compound & symmetry & case & method & remark & result & measured \\
\hline
AlBSb₂(112̄0) & R3m, #160 & d_slab = 8.0 Å & r²SCAN+rVV10 & doubtful: it includes the strain energy of another functional's geometry & surface energy 0.66 J/m² & - \\
zircon-type HfO₄Si(110) & - & d_slab = 7.0 Å & LDA & - & electron affinity 4.17 eV & - \\
Mg2SnGeO6 & R3 & - & SCAN & - & theoretical widest gap near the Fermi level 3.513 eV; theoretical gap between filled and empty levels 3.513 eV & - \\
AlAs₃BIn(112̄0) & P3m1, #156 & d_slab = 5.9 Å & PBE & - & theoretical band gap 0.26 eV & - \\
ordered Zr₀.₅Ti₀.₅N & R3̄m, #166 & Mo-for-Ti substitution, 1 out of 7 & PBEsol & - & substitution energy 2.79 eV & - \\
t-O₂Zr & - & N-for-O substitution, 1 out of 16 & PBE & - & theoretical widest gap near the Fermi level 2.655 eV; theoretical gap between filled and empty levels 0.183 eV & undoped O2Zr (tetragonal, P42/nmc): band gap 5.8 eV \\
Ru(111) & Fm3̄m, #225 & d_slab = 8.7 Å & PBE & - & work function 4.98 eV & Ru (hcp, P63/mmc): work function 4.71 eV (298 K) \\
ordered Hf₀.₅Zr₀.₅O₂ & I4₁/a, #88 & - & PBE & - & volume 11.4 Å³ per atom & - \\
BHfRu & P6̄2m, #189 & - & SevenNet-0 (machine-learned potential) & doubtful: it relaxed to a cell whose proportions differ from the given one's by over 8% & energy of formation -0.76 eV per atom & - \\
HfZr3S8 & Pm & Y substituting for Zr (site 1 of 3), 1 in 6 & PBEsol & - & lattice constant a 6.470 Å; lattice constant b 3.792 Å; lattice constant c 9.734 Å; mean distance from the doped site to its 7 nearest neighbours 2.713 Å; change in volume per atom 1.585 % & - \\
MoSe₂Te₂Zr & Pm, #6 & sheet, 1L & r²SCAN+rVV10 & - & energy of formation -0.65 eV per atom & - \\
wurtzite InSb(101̄0) & - & d_slab = 16.2 Å & PBE & - & electron affinity 4.22 eV & InSb (zincblende, F-43m): electron affinity 4.59 eV (298 K) \\